Simulation summary

| formula | case | theory | remark | result |
|---|---|---|---|---|
| OH-terminated a-MoO3 (4.1 OH/nm²) as a model for molybdenum native oxide | reaction [C5H4N]H* + MoCl5 → [C5H4N]MoCl4* + HCl at a full inhibitor layer of pyridine (bound by pyridine → C5H4N* + H*; 2.0 per nm²), A = 1.46 nm² per cell | r2SCAN+rVV10 | not checked against measurements; may be too low, as electrons probably enter the slab's coarsely sampled conduction band; one patch of a glass that a learned potential made | reaction energy including product desorption, relative to the separated reactants -1.74 eV |
| bare Cu(111) | reaction Ru(PhEt)(Et-chd) → Ru(PhEt)* + Et-chd* (Ru(PhEt)(Et-chd) = (1-ethyl-1,4-cyclohexadiene)(ethylbenzene)ruthenium) at a full inhibitor layer of acetic acid (bound by AcOH → C2H3O2* + ½ H2; 6.7 per nm²), less one molecule per cell,, 1.48 nm² cell | rev-vdW-DF2//r2SCAN+rVV10 | not checked against measurements; a surface atom is drawn up, over an unknown barrier; from a constrained structure, not a true saddle; the inhibitors move aside, over an unknown barrier | TS energy relative to separated reactants 2.61 eV; ETS − EIS, with the adsorbed state as initial state (IS) 3.19 eV; shift of the transition-state energy by the inhibitor, inhibited less uninhibited surface, each at its best site 2.40 eV |
| amorphous HfO2 with 6.7 OH per nm² | tetrakis(dimethylamido)hafnium adsorbed on a full inhibitor layer of 1-hexyne (bound by BuCCH + OH* → C6H9* + H2O; 5.0 per nm²), less one molecule per cell,, 1.19 nm² cell | ωB97M-V//r2SCAN+rVV10 | not checked against measurements; one patch of a glass that a learned potential made | adsorption energy for molecular (undissociated) adsorption, negative if favourable -1.00 eV |
| wz-CoO(0001) with 5.7 bridging OH nm⁻², as a model of the native oxide on cobalt | reaction O-H* + Hf(NMe2)4 → O-Hf(NMe2)3* + HNMe2 (Hf(NMe2)4 = tetrakis(dimethylamido)hafnium) at a full inhibitor layer of butylphosphonic acid (bound by BuPO3H2 → PC4H10O3* + H*; 2.8 per nm²), in-plane cell area 1.40 nm², pressure of the gas 10 Pa | transition-state theory on r2SCAN+rVV10 | not checked against measurements; a surface atom is drawn up, over an unknown barrier; an unconfirmed saddle; other bonds change too; the true top may be higher; with estimated vibrations | log10 of the pre-exponential factor for the reaction from the adsorbed state in s⁻¹ at 250 °C 9.9; log10 of the forward rate constant from the adsorbed state (s⁻¹) at 250 °C 9.8 |
| bare (110) face of tungsten | reaction [C2H5O]* + MoO2Cl2 → Cl* + [C2H5O]MoO2Cl* at a full inhibitor layer of ethanol (bound by EtOH → C2H5O* + ½ H2; 6.7 per nm²), less one molecule per cell,, in-plane cell area 1.48 nm², pressure of the gas 10 Pa | transition-state theory on optB88-vdW//r2SCAN+rVV10 | not checked against measurements; from a constrained structure, not a true saddle; other bonds change too; the adsorbed precursor is ionized, so this holds only at about one per cell; the reference layer relaxed to a lower form; the top may be a constrained point on the way into the layer; with estimated vibrations | log10 of the net rate per site in s⁻¹ at 250 °C, ignoring competing reactions 1.2; log10 of the net rate per site in s⁻¹ at 400 °C, ignoring competing reactions 0.8; log10 of the net rate per site in s⁻¹ at 550 °C, ignoring competing reactions 0.6 |
| bare (110) face of molybdenum | reaction Si(NCO)4 → Si(NCO)3* + NCO* at a full inhibitor layer of butanethiol (bound by BuSH → C4H9S* + ½ H2; 5.9 per nm²), less one molecule per cell,, in-plane cell area 1.54 nm², pressure of the gas 10 Pa | transition-state theory on optB88-vdW//r2SCAN+rVV10 | not checked against measurements; from a constrained structure, not a true saddle; the inhibitors move aside, over an unknown barrier; the product can fall back, so it assumes a further step that takes 1 s; the top may be a constrained point on the way into the layer; with estimated vibrations | log10 of the net rate per site in s⁻¹ at 150 °C, ignoring competing reactions -9.4; log10 of the net rate per site in s⁻¹ at 250 °C, ignoring competing reactions -9.5; log10 of the net rate per site in s⁻¹ at 350 °C, ignoring competing reactions -11.1 |
| clean Ge(100)-p(2×2) with buckled dimers | reaction Si2H6 → SiH3* + SiH3*, in-plane cell area 1.28 nm², pressure of the gas 10 Pa | transition-state theory on HSE06-D3(BJ)//r2SCAN+rVV10 | r2SCAN+rVV10 missed its lab check on sticking probabilities; a higher saddle may lie on the way; a lower path may exist; an unconfirmed saddle; the product may have a lower form; with estimated vibrations | log10 of the net rate per site in s⁻¹ at 150 °C, ignoring competing reactions -2.2; log10 of the net rate per site in s⁻¹ at 250 °C, ignoring competing reactions -1.8; log10 of the net rate per site in s⁻¹ at 350 °C, ignoring competing reactions -1.5; log10 of the net rate per site in s⁻¹ at 450 °C, ignoring competing reactions -1.2 |
| amorphous SiO2 film surface with an areal OH density of 4.1/nm² | reaction O-[C3H9Si]* + Al(iBu)3 → O-Al(iBu)2* + [C3H9Si]iBu (Al(iBu)3 = triisobutylaluminium) at a full inhibitor layer of (dimethylamino)trimethylsilane (bound by SiMe3(NMe2) + H* → SiC3H9* + C2H7N; 2.8 per nm²), in-plane cell area 1.45 nm², pressure of the gas 10 Pa | transition-state theory on HSE06-D3(BJ)//r2SCAN+rVV10 | not checked against measurements; from a constrained structure, not a true saddle; one patch of a glass that a learned potential made; the slab has a lower form; with estimated vibrations | log10 of the forward rate constant from the adsorbed state (s⁻¹) at 250 °C -11.6 |
| bare (111) face of platinum | reaction C2H3O2* → CH3* + CO2 at a full inhibitor layer of acetic acid (bound by AcOH → C2H3O2* + ½ H2; 7.2 per nm²), A = 1.67 nm² per cell | transition-state theory on r2SCAN+rVV10 | this method missed its lab check on layers' densities and losses; a higher saddle may lie on the way | Arrhenius activation energy Ea,f of the forward step, T = 250 °C 2.46 eV; base-10 logarithm of the forward frequency factor in s⁻¹ at 250 °C 13.4; decadic logarithm of the rate constant for the forward step in s⁻¹ at 250 °C -10.2; log kb (base 10, backward reaction, s⁻¹) at 250 °C -9.2 |
| bare Ru(0001) | reaction C4H11O3Si* + H2O → Si(nBu)(OH)3 + OH* at a full inhibitor layer of butyltrihydroxysilane (bound by Si(nBu)(OH)3 → SiC4H11O3* + ½ H2; 5.1 per nm²), 1.57 nm² cell | rev-vdW-DF2//r2SCAN+rVV10 | r2SCAN+rVV10 missed its lab check on layers' densities and losses | reaction energy including product desorption, relative to the separated reactants 0.92 eV |
| amorphous WO3 with 4.1 OH per nm² (a model of tungsten's native oxide), carrying the product of Mo(C6H6)2 → Mo(C6H6)* + C6H6 | reaction Mo(C6H6)* + H2 → MoH(C6H6)* + H* (with that H on an atom that held the fragment), A = 1.46 nm² per cell | rev-vdW-DF2//r2SCAN+rVV10 | not checked against measurements; a higher saddle may lie on the way; a lower path may exist; a spin crossing wasn't calculated; its electronic state is in doubt; one patch of a glass that a learned potential made; the precursor's own reaction is doubtful | ETS − EIS, with the adsorbed state as initial state (IS) 0.86 eV; TS energy relative to separated reactants 0.76 eV |
| clean (001) surface of C54-type TiSi2 | reaction Hf(MeCp)2Me(OMe) → Hf(MeCp)2Me* + OMe* (Hf(MeCp)2Me(OMe) = methoxo(methyl)bis(methylcyclopentadienyl)hafnium), A = 1.57 nm² per cell | optB88-vdW//r2SCAN+rVV10 | r2SCAN+rVV10 missed its lab check on barriers; the saddle may be that of another motion; the slab has a lower form | TS energy relative to separated reactants -1.57 eV; maximum barrier from a local minimum on the reaction path 0.77 eV |
| disordered RuO2 layer on Ru(0001), with 3.8 OH per nm² (a model of ruthenium's native oxide) | reaction [C4H11O3P]* + Ru(tmm)(CO)3 → [C4H11O3P]Ru(tmm)(CO)2* + CO (Ru(tmm)(CO)3 = tricarbonyl(trimethylenemethane)ruthenium) at a full inhibitor layer of butylphosphonic acid (bound by BuPO3H2 + OH* → PC4H10O3* + H2O; 3.8 per nm²), less one molecule per cell,, 1.57 nm² cell, gas at 10 Pa | transition-state theory on rev-vdW-DF2//r2SCAN+rVV10 | not checked against measurements; an unconfirmed saddle; its electronic state is in doubt; one patch of a glass that a learned potential made; the reference layer relaxed to a lower form; with estimated vibrations | Arrhenius activation energy referenced to the adsorbed state at 250 °C 1.83 eV; log10 of the forward rate constant from the adsorbed state (s⁻¹) at 250 °C -5.2; log kb (base 10, backward reaction, s⁻¹) at 250 °C 8.3; base-10 logarithm of the reactive sticking coefficient, 250 °C -19.0 |
| β-Si3N4(0001) with 6.0 OH and 6.0 NH per nm², carrying the product of O-H* + MoCp2H2 → O-MoH(C5H5)2* + H2 | H2 adsorbed, A = 1.50 nm² per cell | transition-state theory on r2SCAN+rVV10 | not checked against measurements; the slab has a lower form | log₁₀ of the Arrhenius prefactor for desorption of the intact molecule, in s⁻¹, at 250 °C 12.5; log10 of the molecular desorption rate constant in s⁻¹ at 150 °C 12.7; log10 of the molecular desorption rate constant in s⁻¹ at 250 °C 12.7; log10 of the molecular desorption rate constant in s⁻¹ at 350 °C 12.7; log10 of the molecular desorption rate constant in s⁻¹ at 450 °C 12.6 |
| clean TiN(100) | reaction C2F3O2* + H2 → CF3COOH + H* at a full inhibitor layer of CF3COOH (bound by CF3COOH → C2O2F3* + ½ H2; 5.6 per nm²), A = 1.78 nm² per cell | optB88-vdW//r2SCAN+rVV10 | r2SCAN+rVV10 missed its lab check on layers' densities and losses; a higher saddle may lie on the way | ETS − EIS, with the adsorbed state as initial state (IS) 1.66 eV; TS energy relative to separated reactants 1.60 eV |
| clean TiC(100) | reaction Mo(CO)6 → Mo(CO)5* + CO*, A = 1.21 nm² per cell | r2SCAN+rVV10 | the saddle may be that of another motion | dTS(Mo–C) of the bond cleaved in the reaction 2.87 Å; TS imaginary frequency (lower bound) 107 cm^-1; zero-point energy of the transition state less that of the separated reactants 0.06 eV |